Q: What does r2SCAN+rVV10 give for trigonal Gd3CNH2 (P-3m1, No. 164)?
A: The largest atomic magnetic moment is 6.94 Bohr magnetons, the μ_0M_s is 2.35 T, the unsigned degree of spin polarisation at E_F is 100 % and the energy gain of the FM state over the most stable alternative spin configuration is 1 meV per magnetic atom.

Task: estimate the PBE result for NbFeGe (P-62m).
Answer: largest atomic magnetic moment 1.86 Bohr magnetons, μ_0M_s 0.00 T, unsigned degree of spin polarisation at E_F 0.0 % and energy gain of the FM state over the most stable alternative spin configuration -40 meV per magnetic atom

Q: What does r2SCAN give for tetragonal As4 Ca1 Fe4 Li1 (P4/mmm, No. 123)?
A: The largest atomic magnetic moment is 2.80 Bohr magnetons, the μ_0M_s is 0.00 T, the unsigned degree of spin polarisation at E_F is 0.0 % and the energy gain of the FM state over the most stable alternative spin configuration is -26.8 meV per magnetic atom.

Q: What does r2SCAN give for tetragonal Cu1 Mn3 Zn1 (I4mm, No. 107)?
A: The largest atomic magnetic moment is 3.78 Bohr magnetons, the μ_0M_s is 0.61 T, the unsigned degree of spin polarisation at E_F is 28 % and the energy gain of the FM state over the most stable alternative spin configuration is -162 meV per magnetic atom.